We ran DFT (r2SCAN) on the (10-10) surface of LaRu2NiGa4 (R-3m) (3.6 Å film) and found that its surface energy per unit area is 1.45 J m⁻².
When Co substituting for Mn (CoMn) in MnTaB4 (P6/mmm, #191) (1 in 8) is calculated with SOGGA (remark: doubtful: it includes the strain energy of another functional's geometry), the substitutional energy is 0.82 eV.
We ran DFT-LDA on a neutral Hf vacancy (VHf) in TiZrHf2N2 (Amm2, #38) (24-atom cell) and found that its average DOS within approximately ±0.4 eV of the Fermi level is 0.607 states/eV per atom.
We ran hybrid DFT (HSE06) on a (100)-oriented surface of Zn2HgMg2Se5 (I-4m2, #119) (4.1 Å film) and found that its calculated band-gap energy is 2.69 eV.